{"compound": "splitting of a free SbHCl2 molecule into neutral SbHCl and Cl fragments", "method": "r2SCAN-D4//ωB97X-D3(BJ)", "remark": "not checked against measurements", "bond dissociation energy at 0 K [eV]": 3.30}
{"compound": "splitting of a free SnFBr3 molecule into neutral SnBr3 and F fragments", "method": "CCSD(T)//ωB97X-D3(BJ)", "remark": "not checked against measurements", "bond dissociation energy at 0 K [eV]": 4.63}
{"compound": "the gas-phase dissociation GaMe(PH3) → GaMe + PH3", "method": "ωB97M-V//ωB97X-D3(BJ)", "remark": "not checked against measurements", "bond dissociation energy at 0 K [eV]": 0.09}
{"compound": "the gas-phase dissociation RuBr(CO)3 → RuBr(CO)2 + CO", "method": "r2SCAN-D4//ωB97X-D3(BJ)", "remark": "not checked against measurements", "bond dissociation energy at 0 K [eV]": 1.34}
{"compound": "splitting of a free CF3CHO molecule into neutral CF2CHO and F fragments", "system": "parent molecule: trifluoroacetaldehyde", "method": "ωB97M-V//ωB97X-D3(BJ)", "remark": "not checked against measurements", "bond dissociation energy at 0 K [eV]": 4.81}
{"compound": "splitting of a free LaOCl molecule into neutral LaCl and O fragments", "method": "ωB97M-V//ωB97X-D3(BJ)", "remark": "not checked against measurements; a ground state's spin is unsure; spin-contaminated", "bond dissociation energy at 0 K [eV]": 7.61}
{"compound": "gas-phase NBr homolysis to N and Br", "method": "r2SCAN-D4//ωB97X-D3(BJ)", "remark": "not checked against measurements", "bond dissociation energy at 0 K [eV]": 2.42}
{"compound": "the gas-phase dissociation (CH2SiH3)2 → SiH3CHCH2SiH3 + H", "system": "parent molecule: 1,4-disilabutane", "method": "ωB97M-V//ωB97X-D3(BJ)", "remark": "not checked against measurements", "bond dissociation energy at 0 K [eV]": 4.01}
{"compound": "gas-phase SiCl2(NH2)2 fragmentation yielding SiCl2(NH2) and NH2", "method": "PBE0-D3(BJ)//ωB97X-D3(BJ)", "remark": "not checked against measurements", "bond dissociation energy at 0 K [eV]": 4.56}
{"compound": "gas-phase dissociation AlMe2(tBu) → AlMe(tBu) + CH3", "method": "CCSD(T)//ωB97X-D3(BJ)", "remark": "not checked against measurements", "bond dissociation energy at 0 K [eV]": 3.50}
{"compound": "gas-phase AlCl(SH) fragmentation yielding AlCl and SH", "method": "PBE0-D3(BJ)//ωB97X-D3(BJ)", "remark": "not checked against measurements", "bond dissociation energy at 0 K [eV]": 2.15}
{"compound": "splitting of a free AlCl(OSiH3) molecule into neutral Al(OSiH3) and Cl fragments", "method": "CCSD(T)//ωB97X-D3(BJ)", "remark": "not checked against measurements", "bond dissociation energy at 0 K [eV]": 2.92}
{"compound": "gas-phase dissociation Ru(PhEt)(C4H6) → Ru(PhEt) + 1,3-C4H6", "system": "PhEt: ethylbenzene, ligand: butadiene", "method": "PBE0-D3(BJ)//ωB97X-D3(BJ)", "remark": "not checked against measurements", "bond dissociation energy at 0 K [eV]": 3.55}
{"compound": "the gas-phase dissociation SiCl3(NH3) → SiCl2(NH3) + Cl", "method": "r2SCAN-D4//ωB97X-D3(BJ)", "remark": "not checked against measurements", "bond dissociation energy at 0 K [eV]": 2.58}
{"compound": "gas-phase dissociation Mg(OMe)2 → Mg(OMe) + OCH3", "method": "ωB97M-V//ωB97X-D3(BJ)", "remark": "not checked against measurements", "bond dissociation energy at 0 K [eV]": 4.06}
{"compound": "splitting of a free NiOCl molecule into neutral NiO and Cl fragments", "method": "PBE0-D3(BJ)//ωB97X-D3(BJ)", "remark": "not checked against measurements", "bond dissociation energy at 0 K [eV]": 3.68}
{"compound": "the gas-phase dissociation MoCp(OH)2 → Mo(OH)2 + Cp", "method": "PBE0-D3(BJ)//ωB97X-D3(BJ)", "remark": "not checked against measurements; a ground state's spin is unsure", "bond dissociation energy at 0 K [eV]": 3.37}
{"compound": "gas-phase dissociation AlCl2(OPh) → AlCl(OPh) + Cl", "method": "r2SCAN-D4//ωB97X-D3(BJ)", "remark": "not checked against measurements", "bond dissociation energy at 0 K [eV]": 4.92}
{"compound": "gas-phase dissociation IrCp(CO)(NMe3) → IrCp(NMe3) + CO", "method": "PBE0-D3(BJ)//ωB97X-D3(BJ)", "remark": "not checked against measurements", "bond dissociation energy at 0 K [eV]": 3.03}
{"compound": "the gas-phase dissociation GeCl2(OH2) → GeCl2 + H2O", "method": "r2SCAN-D4//ωB97X-D3(BJ)", "remark": "not checked against measurements", "bond dissociation energy at 0 K [eV]": 0.57}
{"compound": "gas-phase dissociation Co(OMe) → Co + OCH3", "method": "B2GP-PLYP-D3(BJ)//ωB97X-D3(BJ)", "remark": "not checked against measurements; a ground state's spin is unsure", "bond dissociation energy at 0 K [eV]": 2.58}
{"compound": "splitting of a free RhCl2Br molecule into neutral RhClBr and Cl fragments", "method": "PBE0-D3(BJ)//ωB97X-D3(BJ)", "remark": "not checked against measurements; a ground state's spin is unsure", "bond dissociation energy at 0 K [eV]": 2.08}
{"compound": "gas-phase dissociation GaCl(OiPr) → GaCl + OiPr", "method": "B2GP-PLYP-D3(BJ)//ωB97X-D3(BJ)", "remark": "not checked against measurements", "bond dissociation energy at 0 K [eV]": 1.65}
{"compound": "splitting of a free LuF2 molecule into neutral LuF and F fragments", "method": "r2SCAN-D4//ωB97X-D3(BJ)", "remark": "not checked against measurements", "bond dissociation energy at 0 K [eV]": 6.19}